{"compound": "monoclinic Mg₂ZnCdS₄", "space_group": "Cm", "method": "HSE", "calculated band gap [eV]": 3.4}
{"compound": "trigonal Hg₂NbF₆", "space_group": "P3̄1m", "method": "r2SCAN+D3(BJ)-ATM", "calculated band gap [eV]": 0.0}
{"compound": "La₂SnO", "system": "(001) slab, with a thickness of about 9 Å, orientation given in the ordered crystal's own axes", "method": "HSE", "calculated band gap [eV]": 0.0}
{"compound": "rock-salt ZrN", "space_group": "Fm-3m", "system": "(001) surface, 9.1 Å film", "method": "HSE", "calculated band gap [eV]": 0.0, "experiment": "bulk ZrN (NaCl type, Fm-3m): band gap = 0 eV (a metal, no gap)"}
{"compound": "monoclinic LiGaSTe", "space_group": "Cc", "method": "WC", "calculated band gap [eV]": 2.0}
{"compound": "rhombohedral NaLiWO₄", "space_group": "R3", "method": "GW (G0W0 from r2SCAN)", "remark": "doubtful: the k-mesh, or the interpolation on it, may be too coarse", "calculated band gap [eV]": 7.2}
{"compound": "Cs2PtH4", "space_group": "P42/mnm", "system": "(100) surface, 12.2 Å film", "method": "HSE", "calculated band gap [eV]": 4.0}
{"compound": "cubic HfPdAgAl", "space_group": "F4̄3m", "method": "GGA-PBEsol", "calculated band gap [eV]": 0.0}